Computed values

TiPdGe (P-6m2, No. 187), (11-20) slab, 6.4 Å thick by DFT (r2SCAN) → mean distance to the nearest neighbour 2.573 Å, distance between the film's outermost nuclei 4.633 Å, shortest distance between two atoms 2.462 Å
LaNi4Si2 (I4/mcm), (101) surface, 7.7 Å film by r²SCAN+rVV10 → surface energy 1.9 J/m2